## a Si dangling bond (backed by three C) near the interface of SiO2 on the polar faces of 4H-SiC (model 3), 0.6 Å into the 4H-SiC from interface 1, the Si face, (0001), of 4H-SiC against SiO2, total charge +1, reaction: Si-H → bare Si + H in a nearby bond
r2SCAN meta-GGA results
remark: one path at one site in one model; the bonds that change differ from those named; only H's modes are counted; the same calculation in HSE06 missed its lab check
ΔE_ZPE‡ (forward, H): -0.082 eV
zero-point energy contribution to the forward reaction barrier for deuterium: -0.058 eV
zero-point contribution to the barrier of the back reaction with hydrogen: -0.139 eV
zero-point energy correction to the reverse barrier for deuterium: -0.098 eV
ZPE correction to the reaction energy (H): 0.057 eV
zero-point energy contribution to ΔE of reaction, with deuterium: 0.040 eV